Simulation summary

a short-circuited thin-film capacitor of (001)-oriented P4mm BaTiO<sub>3</sub> contacted by the SrO planes of two SrRuO<sub>3</sub>(001) electrodes (17 cation planes thick, ending in TiO2, at -0.6% biaxial strain, cubic perovskite SrRuO3 strained to fit the film, abrupt single-domain model, at the interface that the polarization points toward) was studied in r²SCAN+rVV10 (remark: not checked against measurements), where its areal density of contacts from the film's Ti to the electrode's Sr equals 25.7 per nm², its shortest length of contacts from the film's Ti to the electrode's Sr equals 3.39 Å, its mean length of contacts from the film's Ti to the electrode's Sr equals 3.39 Å, its areal density of contacts from the film's Ba to the electrode's Sr equals 6.4 per nm², its shortest length of contacts from the film's Ba to the electrode's Sr equals 3.99 Å and its mean length of contacts from the film's Ba to the electrode's Sr equals 3.99 Å.
a short-circuited thin-film capacitor of (001)-oriented P4mm PbZr<sub>0.5</sub>Ti<sub>0.5</sub>O<sub>3</sub> contacted by the SrO planes of two SrRuO<sub>3</sub>(001) electrodes (17 cation planes thick, ending in (Zr,Ti)O2, ordered alloy, cubic perovskite SrRuO3 strained to fit the film, abrupt single-domain model, at the interface that the polarization points toward) was studied in r²SCAN+rVV10 (remark: not checked against measurements), where its areal density of contacts from the film's Ti to the electrode's Sr equals 12.6 per nm², its shortest length of contacts from the film's Ti to the electrode's Sr equals 3.59 Å, its mean length of contacts from the film's Ti to the electrode's Sr equals 3.59 Å, its areal density of contacts from the film's Zr to the electrode's Sr equals 12.6 per nm², its shortest length of contacts from the film's Zr to the electrode's Sr equals 3.64 Å and its mean length of contacts from the film's Zr to the electrode's Sr equals 3.64 Å.
a short-circuited thin-film capacitor of (001)-oriented P4mm PbTiO<sub>3</sub> contacted by the SrO planes of two SrRuO<sub>3</sub>(001) electrodes (13 cation planes thick, ending in TiO2, cubic perovskite SrRuO3 strained to fit the film, abrupt single-domain model, polarity named as it started, at the interface that the polarization points toward) was studied in r²SCAN+rVV10 (remark: not checked against measurements; the film lost most of its polarization as it relaxed), where its areal density of contacts from the film's Ti to the electrode's Sr equals 26.6 per nm², its shortest length of contacts from the film's Ti to the electrode's Sr equals 3.37 Å, its mean length of contacts from the film's Ti to the electrode's Sr equals 3.37 Å, its areal density of contacts from the film's Pb to the electrode's Sr equals 6.6 per nm², its shortest length of contacts from the film's Pb to the electrode's Sr equals 3.94 Å and its mean length of contacts from the film's Pb to the electrode's Sr equals 3.94 Å.